Simulation summary

melt-quenched amorphous Zn0.72Ga0.2Al0.08O1.14 | r2SCAN with HSE06's shift (remark: a learned potential made the glass) | n(633 nm): 1.966
melt-quenched amorphous silicon boron oxynitride (Si0.9B0.1O0.466N0.99) | r2SCAN+rVV10 (remark: a learned potential made the glass) | density ρ: 2.848 g/cm³ | Young's modulus: 200 GPa | mean coordination of the cations: 3.91 | mean bond length: 1.694 Å | per-atom formation energy: -1.55 eV per atom
melt-quenched amorphous Hf0.37La0.31Al0.25Si0.07O1.72 | r2SCAN+rVV10 (remark: a learned potential made the glass) | density ρ: 6.526 g/cm³ | Young's modulus: 111 GPa | mean coordination of the cations: 5.89 | mean bond length: 2.170 Å | per-atom formation energy: -3.59 eV per atom
melt-quenched amorphous Zr0.8Hf0.12Ta0.08O2.04 | r2SCAN+rVV10 (remark: a learned potential made the glass) | density ρ: 6.312 g/cm³ | Young's modulus: 137 GPa | mean coordination of the cations: 6.56 | mean bond length: 2.124 Å | per-atom formation energy: -3.61 eV per atom
amorphous B63Ca37 oxynitride with 24% N | r2SCAN+rVV10 (remark: a learned potential made the glass) | mean bond length: 1.970 Å | per-atom formation energy: -2.45 eV per atom
melt-quenched amorphous Se0.43Te0.29Ge0.22Ag0.06 | r2SCAN with HSE06's shift (remark: a learned potential made the glass; this method failed a lab check: Tauc gap, between like materials) | calculated Tauc gap energy ET: 1.01 eV
melt-quenched amorphous Si0.55Mg0.19Zr0.15Al0.11O1.76 | r²SCAN (remark: a learned potential made the glass) | static k value: 7.61
melt-quenched amorphous Pb0.46Hf0.3Al0.24O1.42 | r²SCAN (remark: a learned potential made the glass) | static k value: 18.2
Ta–Y–Zr–O glass (17.8 at.% Ta, 8.6 at.% Y, 5.4 at.% Zr and 68.2 at.% O) | r²SCAN (remark: a learned potential made the glass) | static k value: 19.9
melt-quenched amorphous Ge0.44Ti0.37Si0.19Ox | r²SCAN (remark: a learned potential made the glass) | static k value: 8.23
melt-quenched amorphous Ti0.65Hf0.35Ox | r2SCAN with HSE06's shift (remark: a learned potential made the glass) | calculated Tauc gap energy ET: 4.12 eV | n(633 nm): 2.309
Hf–Sr–Si–O glass (20.9 at.% Hf, 8.3 at.% Sr, 6.9 at.% Si and 63.9 at.% O) | r²SCAN (remark: a learned potential made the glass) | static k value: 14.1
melt-quenched amorphous Zr0.32Si0.28La0.22Hf0.18O1.89 | r2SCAN with HSE06's shift (remark: a learned potential made the glass) | calculated Tauc gap energy ET: 5.54 eV | n(633 nm): 1.951
melt-quenched amorphous Zr0.79Y0.21O1.9 | r2SCAN+rVV10 (remark: a learned potential made the glass) | density ρ: 5.377 g/cm³ | Young's modulus: 129 GPa | mean coordination of the cations: 6.47 | mean bond length: 2.168 Å | per-atom formation energy: -3.70 eV per atom
melt-quenched amorphous Te0.525As0.28Si0.13Se0.065 | HSE (remark: a learned potential made the glass) | calculated bandgap without tail states: 1.63 eV
melt-quenched amorphous Ti0.78Si0.22Ox | r²SCAN (remark: a learned potential made the glass) | static k value: 21.6
melt-quenched amorphous Se0.76Sb0.13Si0.11 | r2SCAN with HSE06's shift (remark: a learned potential made the glass) | n(1550 nm): 2.732
melt-quenched amorphous Si0.7Ta0.3O2.15 | a learned potential | density ρ: 3.632 g/cm³ | atomic number density ρ0: 63.62 atoms/nm³ | average cation CN: 4.347
amorphous Co44B31Fe25 | r²SCAN (remark: a learned potential made the glass) | density ρ: 7.685 g/cm³ | mean coordination number ⟨r⟩: 11.9 | mean bond length: 2.365 Å | per-atom formation energy: -0.0252 eV per atom
melt-quenched amorphous Se0.52Sb0.28Ag0.2 | r2SCAN with HSE06's shift (remark: a learned potential made the glass; this method failed a lab check: Tauc gap, between like materials) | calculated Tauc gap energy ET: 1.13 eV
a-Co0.37Fe0.3P0.22Nb0.11 | r²SCAN (remark: a learned potential made the glass) | density ρ: 7.682 g/cm³ | mean coordination number ⟨r⟩: 12.0 | mean bond length: 2.568 Å | per-atom formation energy: -0.207 eV per atom
melt-quenched amorphous Te0.42S0.39Ge0.19 | r2SCAN+rVV10 (remark: a learned potential made the glass) | density ρ: 4.205 g/cm³ | Young's modulus: 18.1 GPa | mean coordination number ⟨r⟩: 2.46 | mean bond length: 2.452 Å | per-atom formation energy: -0.0930 eV per atom
amorphous Hf35Zr29Al20Si16 oxide | r²SCAN (remark: a learned potential made the glass) | static k value: 15.3
melt-quenched amorphous silicon aluminum barium oxynitride (Si0.66Al0.26Ba0.08O1.01N0.52) | r2SCAN+rVV10 (remark: a learned potential made the glass) | density ρ: 2.998 g/cm³ | Young's modulus: 116 GPa | mean coordination of the cations: 4.32 | mean bond length: 1.872 Å | per-atom formation energy: -2.34 eV per atom
melt-quenched amorphous In0.37Sn0.3Zn0.25Al0.08O1.52 | r²SCAN (remark: a learned potential made the glass) | static k value: 15.4
melt-quenched amorphous Te0.54Sb0.38Ge0.08 | r2SCAN+rVV10 (remark: a learned potential made the glass) | density ρ: 5.826 g/cm³ | Young's modulus: 22.2 GPa | mean coordination number ⟨r⟩: 2.70 | mean bond length: 2.859 Å | per-atom formation energy: 0.0270 eV per atom
melt-quenched amorphous ZnInSnOx (Zn:In:Sn = 40:31:29) | r²SCAN (remark: a learned potential made the glass) | static k value: 15.6
melt-quenched amorphous S0.71Sb0.29 | r²SCAN (remark: a learned potential made the glass) | static k value: 15.6
melt-quenched amorphous Hf0.52Zr0.33Y0.15O1.93 | r2SCAN+rVV10 (remark: a learned potential made the glass) | density ρ: 7.438 g/cm³ | Young's modulus: 135 GPa | mean coordination of the cations: 6.39 | mean bond length: 2.150 Å | per-atom formation energy: -3.72 eV per atom
melt-quenched amorphous Hf0.55Al0.31Ti0.14O1.85 | r2SCAN+rVV10 (remark: a learned potential made the glass) | density ρ: 7.212 g/cm³ | Young's modulus: 146 GPa | mean coordination of the cations: 5.83 | mean bond length: 2.016 Å | per-atom formation energy: -3.52 eV per atom
melt-quenched amorphous silicon yttrium boron aluminum oxynitride (Si0.51Y0.19B0.18Al0.12O1.32N0.29) | r²SCAN (remark: a learned potential made the glass) | static k value: 7.62
amorphous Hf52Y24Ta13Ti11 oxide | r2SCAN+rVV10 (remark: a learned potential made the glass) | density ρ: 7.799 g/cm³ | Young's modulus: 138 GPa | mean coordination of the cations: 6.35 | mean bond length: 2.130 Å | per-atom formation energy: -3.64 eV per atom